DFT results

formula	system	functional	remark	result
the Pd adatom on Pd/Si-terminated Fe2P-type Pd2Si(0001)	ideal cut, lowest-energy termination	DFT (r2SCAN)	not checked against measurements; the crystal distorts easily, so it may depend on the cell	abs(ν_imag) at the saddle point 1.2 THz
the Y vacancy on Al-terminated D019 Al3Y(10-11)	ideal cut, lowest-energy termination	DFT (r2SCAN)	not checked against measurements; its lowest form is Al vacancy plus Al on Y's site; a lower path may exist; may not be converged with the cell's size; this ideal face wouldn't be stable in equilibrium	magnitude of the imaginary frequency at the saddle point, along [010] 1.1 THz